{"compound": "Ce6TaO12", "space_group": "R-3, no. 148", "method": "DFT-r2SCAN", "remark": "the magnetic order is undecided", "magnetization M [μB per atom]": 0.26}
{"compound": "Si2(CN2)N2", "space_group": "Aea2", "method": "DFT-HSE06", "magnetization M [μB per atom]": 0.00}
{"compound": "Mg3GaN", "space_group": "Pm-3m, no. 221", "method": "DFT-HSE06", "magnetization M [μB per atom]": 0.00}
{"compound": "KSrP", "space_group": "Pnma, no. 62", "method": "DFT-r2SCAN", "magnetization M [μB per atom]": 0.00}